First-principles data

Formula  Space group  Method  −ΔHf per unit volume (RPA) [kJ/cm³]
wurtzite CdSe  P63mc  derived from r2SCAN+rVV10 and from the RPA on formation and cohesion (on r2SCAN's orbitals)  4.13
K2AsS3  C2/m  derived from r2SCAN and from the RPA on formation and cohesion (on r2SCAN's orbitals)  4.97
chalcopyrite CdSiAs2  I-42d  derived from r2SCAN+rVV10 and from the RPA on formation and cohesion (on r2SCAN's orbitals)  1.11
Sc2Ni6B  Fm-3m  derived from r2SCAN and from the RPA on formation and cohesion (on r2SCAN's orbitals)  6.07
Ti3Si  P63/mmc  derived from r2SCAN and from the RPA on formation and cohesion (on r2SCAN's orbitals)  4.47